Computed values

- TaSi2 (space group P6222), dissolved Y, rich limits set by the pure elements or spontaneous vacancies, ignoring other compounds: r2SCAN (remark: this method missed its lab check; this route is in doubt) equilibrium activation energy of diffusion by Ta vacancies, from its most stable site (Ta-rich) 9.04 eV, equilibrium activation energy of diffusion by Ta vacancies, from its most stable site (Si-rich) 7.66 eV
- TaN (space group P-62m), dissolved Na, rich limits set by the pure elements or spontaneous vacancies, ignoring other compounds: optB86b-vdW on r²SCAN geometries (remark: the same calculation in r2SCAN missed its lab check; may not be converged with the cell's size; this route is in doubt) equilibrium activation energy of diffusion by Ta vacancies, from its most stable site (Ta-rich) 7.30 eV, equilibrium activation energy of diffusion by Ta vacancies, from its most stable site (N-rich) 4.62 eV
- cubic TaC (space group Fm-3m), Bi dissolved, element-rich limits at μi = μi(pure element) or where a vacancy formation energy reaches zero, other compounds neglected: optB86b-vdW on r²SCAN geometries (remark: the same calculation in r2SCAN missed its lab check; this route is in doubt) equilibrium activation energy of diffusion by Ta vacancies, from its most stable site (Ta-rich) 7.96 eV, equilibrium activation energy of diffusion by Ta vacancies, from its most stable site (C-rich) 7.36 eV